Simulation summary

| formula | space group | system | functional | remark | E_seg at the site nearest the fault plane, negative for binding [eV] |
|---|---|---|---|---|---|
| TiN | Fm-3m | N vacancy at the coherent twin boundary through the cations on (111) | PBEsol on r²SCAN geometries | not checked against measurements | -0.055 |